According to r²SCAN, interstitial O2 in a-InGaZnO with In:Ga:Zn = 5:1:3 (charge 0, as a triplet O2 molecule, with O bonded to no metal, and O bonded to no metal) (remark: a learned potential made the glass) has a O-O bond length of 1.212 Å, a highest harmonic wavenumber of the defect's atoms, with the host held of 1521 cm-1 and a mean Bader charge of that O of -0.07 e. At the r²SCAN level, molecular O2 at an interstitial site in a-In-Ga-O (In:Ga atomic ratio 1:2) (charge 0, as a triplet O2 molecule, with O bonded to Ga at 2.26 Å, and O bonded to no metal) (remark: a learned potential made the glass) shows a O-O bond length of 1.215 Å, a highest harmonic wavenumber of the defect's atoms, with the host held of 1485 cm-1 and a mean Bader charge of that O of -0.09 e.